{"compound": "gas-phase dissociative ionization e⁻ + Pd(OH)(Me-amd) → Pd(Me-amd) + OH⁺ + 2 e⁻", "system": "Me-amd: N,N'-dimethylacetamidinato", "method": "r²SCAN-D4//ωB97X-D3(BJ)", "remark": "not checked against measurements", "thermochemical threshold energy at 0 K [eV]": 16.18}
{"compound": "gas-phase dissociative ionization e⁻ + Co(CO)(NO)(thf) → Co(NO)(thf) + CO⁺ + 2 e⁻", "system": "thf: tetrahydrofuran", "method": "PBE0-D3(BJ)//ωB97X-D3(BJ)", "remark": "not checked against measurements", "thermochemical threshold energy at 0 K [eV]": 15.54}
{"compound": "electron-induced fragmentation of a free MgH(NiPr₂) molecule into MgH + NiPr₂⁺ + 2e⁻ with the ion in a rearranged structure", "method": "ωB97M-V//ωB97X-D3(BJ)", "remark": "not checked against measurements", "thermochemical threshold energy at 0 K [eV]": 7.74}
{"compound": "gas-phase dissociative ionization e⁻ + BH(iPr)2 → B(iPr)2⁺ + H + 2 e⁻", "method": "ωB97M-V//ωB97X-D3(BJ)", "remark": "not checked against measurements", "thermochemical threshold energy at 0 K [eV]": 10.03}